crystal  system  functional  remark  shortest bond from adsorbate C to surface Ir [Å]  C-H bond length within the adsorbate [Å]
CH3/Ir(111) with 3.1 acac nm⁻² preadsorbed  1.61 nm² cell, acac: acetylacetonate  rev-vdW-DF2  the layer rearranges into a higher form than its reference, and a lower one may exist; the layer has a lower arrangement that the search missed; the search may have missed a lower arrangement of the layer  2.12  1.10